1. Ti₄CrLaBa₄O₁₅ (Cmmm): r²SCAN+U n(Ba 5p) per atom summed over filled states 5.9, normalized first moment of the occupied Ba 5p projected density of states about the VBM -10.74 eV, n(La 5d) per atom summed over filled states 1.1, normalized first moment of the occupied La 5d projected density of states about the VBM -3.22 eV, n(La 4f) per atom summed over filled states 0.2, normalized first moment of the occupied La 4f projected density of states about the VBM -2.18 eV
2. C₁₃H₇F₄N (Pc): r²SCAN+rVV10 n(F 2p) per atom summed over filled states 5.2, normalized first moment of the occupied F 2p projected density of states about the VBM -6.49 eV
3. Ca₂BaF₈ (C2/m): DFT (r2SCAN) n(Ba 5p) per atom summed over filled states 6.0, normalized first moment of the occupied Ba 5p projected density of states about the VBM -8.58 eV, n(F 2p) per atom summed over filled states 5.6, normalized first moment of the occupied F 2p projected density of states about the VBM -1.37 eV
4. Ca5Si4 (C2/m): DFT (r2SCAN) n(Si 3p) per atom summed over filled states 3.8, Si 3p-band center vs. EF (occupied states) -2.44 eV
5. VCr₂Te₆ (C2/m): r²SCAN+rVV10 n(Cr 3d) per atom summed over filled states 5.0, Cr 3d-band center vs. EF (occupied states) -1.96 eV, n(V 3d) per atom summed over filled states 3.8, V 3d-band center vs. EF (occupied states) -1.81 eV, n(Te 5s) per atom summed over filled states 1.8, Te 5s-band center vs. EF (occupied states) -11.02 eV
6. C₃H₁₂GaP (P2₁/m): r²SCAN+rVV10 n(P 3p) per atom summed over filled states 2.8, n(H 1s) per atom summed over filled states 0.8, normalized first moment of the occupied H 1s projected density of states about the VBM -3.49 eV
7. GaPd₄Sc₅ (P4/mmm): DFT (r2SCAN) n(Sc 3d) per atom summed over filled states 1.8, Sc 3d-band center vs. EF (occupied states) -2.33 eV, n(Pd 4d) per atom summed over filled states 9.3, Pd 4d-band center vs. EF (occupied states) -3.68 eV, n(Ga 4s) per atom summed over filled states 1.2, Ga 4s-band center vs. EF (occupied states) -6.57 eV
8. Sn₄Au₃MgSr₂ (P-4m2): DFT (r2SCAN) n(Au 5d) per atom summed over filled states 9.7, Au 5d-band center vs. EF (occupied states) -4.93 eV, n(Sn 5s) per atom summed over filled states 1.6, Sn 5s-band center vs. EF (occupied states) -7.36 eV, n(Sn 5p) per atom summed over filled states 3.4, Sn 5p-band center vs. EF (occupied states) -2.70 eV
9. Ga₃Ir₂Mg (Cmmm): DFT (r2SCAN) n(Ir 5d) per atom summed over filled states 8.2, Ir 5d-band center vs. EF (occupied states) -3.47 eV, n(Ga 4s) per atom summed over filled states 1.1, Ga 4s-band center vs. EF (occupied states) -7.60 eV, n(Ga 4p) per atom summed over filled states 2.1, Ga 4p-band center vs. EF (occupied states) -4.43 eV
10. C26H18Cl6N2O2 (P-1): r²SCAN+rVV10 n(N 2p) per atom summed over filled states 3.6, normalized first moment of the occupied N 2p projected density of states about the VBM -4.36 eV, n(Cl 3p) per atom summed over filled states 5.1, normalized first moment of the occupied Cl 3p projected density of states about the VBM -4.11 eV
11. SrNa₄Cl₆ (Cmcm): DFT (r2SCAN) n(Cl 3p) per atom summed over filled states 5.8, normalized first moment of the occupied Cl 3p projected density of states about the VBM -0.98 eV
12. GaYGe (I4₁md): DFT (r2SCAN) n(Y 4d) per atom summed over filled states 2.2, Y 4d-band center vs. EF (occupied states) -2.63 eV, n(Ga 4s) per atom summed over filled states 1.0, Ga 4s-band center vs. EF (occupied states) -8.33 eV, n(Ga 4p) per atom summed over filled states 2.3, Ga 4p-band center vs. EF (occupied states) -4.26 eV
13. SnGa₃Pt₄Ba₂ (P-4m2): DFT (r2SCAN) n(Ga 4p) per atom summed over filled states 2.2, Ga 4p-band center vs. EF (occupied states) -3.20 eV, n(Sn 5s) per atom summed over filled states 1.5, Sn 5s-band center vs. EF (occupied states) -7.47 eV, n(Sn 5p) per atom summed over filled states 2.8, Sn 5p-band center vs. EF (occupied states) -3.27 eV
14. palladium (R-3m): DFT (r2SCAN) n(Pd 4d) per atom summed over filled states 9.3, Pd 4d-band center vs. EF (occupied states) -2.57 eV
15. Al₃Ba₃P₅ (R-3c): r²SCAN+rVV10 n(Ba 5p) per atom summed over filled states 6.0, normalized first moment of the occupied Ba 5p projected density of states about the VBM -13.13 eV, n(Al 3p) per atom summed over filled states 1.9, n(P 3p) per atom summed over filled states 4.4, normalized first moment of the occupied P 3p projected density of states about the VBM -2.03 eV
16. AgTi3S6 (P-31c): DFT (r2SCAN) n(Ag 4d) per atom summed over filled states 9.7, Ag 4d-band center vs. EF (occupied states) -4.26 eV, n(Ti 3d) per atom summed over filled states 2.7, Ti 3d-band center vs. EF (occupied states) -3.64 eV, n(S 3p) per atom summed over filled states 4.6, S 3p-band center vs. EF (occupied states) -3.78 eV
17. CuRbBr₂F (P2₁/m): r²SCAN+U+rVV10 n(Rb 4p) per atom summed over filled states 6.0, normalized first moment of the occupied Rb 4p projected density of states about the VBM -8.88 eV, n(Cu 3d) per atom summed over filled states 9.3, normalized first moment of the occupied Cu 3d projected density of states about the VBM -3.64 eV, n(Br 4p) per atom summed over filled states 5.5, normalized first moment of the occupied Br 4p projected density of states about the VBM -1.56 eV
18. AlZnAuCu (F-43m): DFT (r2SCAN) n(Cu 3d) per atom summed over filled states 9.8, Cu 3d-band center vs. EF (occupied states) -3.75 eV, n(Au 5d) per atom summed over filled states 9.6, Au 5d-band center vs. EF (occupied states) -6.20 eV, n(Zn 3d) per atom summed over filled states 10, Zn 3d-band center vs. EF (occupied states) -8.23 eV
19. Ag₂Sr₂Ba (P2₁/m): DFT (r2SCAN) n(Ba 5p) per atom summed over filled states 6.0, Ba 5p-band center vs. EF (occupied states) -14.54 eV, n(Ag 4d) per atom summed over filled states 9.9, Ag 4d-band center vs. EF (occupied states) -5.06 eV
20. InPd₃Ba₂ (R-3m): DFT (r2SCAN) n(Ba 5p) per atom summed over filled states 5.9, Ba 5p-band center vs. EF (occupied states) -14.05 eV, n(Pd 4d) per atom summed over filled states 9.5, Pd 4d-band center vs. EF (occupied states) -2.95 eV, n(In 5s) per atom summed over filled states 1.3, In 5s-band center vs. EF (occupied states) -6.01 eV
21. Pd₃CuAg₃O₈ (C2/m): r²SCAN+U n(Ag 4d) per atom summed over filled states 9.7, Ag 4d-band center vs. EF (occupied states) -3.95 eV, n(Cu 3d) per atom summed over filled states 9.2, Cu 3d-band center vs. EF (occupied states) -4.17 eV, n(Pd 4d) per atom summed over filled states 8.0, Pd 4d-band center vs. EF (occupied states) -4.54 eV
22. HfTiMo (Amm2): DFT (r2SCAN) n(Hf 5d) per atom summed over filled states 3.0, Hf 5d-band center vs. EF (occupied states) -1.31 eV, n(Ti 3d) per atom summed over filled states 2.9, Ti 3d-band center vs. EF (occupied states) -1.17 eV, n(Mo 4d) per atom summed over filled states 5.4, Mo 4d-band center vs. EF (occupied states) -1.90 eV
23. 6H-perovskite Os₂ZnBa₃O₉: DFT (r2SCAN) n(O 2p) per atom summed over filled states 5.1, normalized first moment of the occupied O 2p projected density of states about the VBM -3.60 eV
24. K3RaBr4 (P63/mmc): r²SCAN+rVV10 n(K 3p) per atom summed over filled states 5.8, K 3p-band center vs. EF (occupied states) -16.37 eV, n(Br 4p) per atom summed over filled states 5.8, Br 4p-band center vs. EF (occupied states) -5.57 eV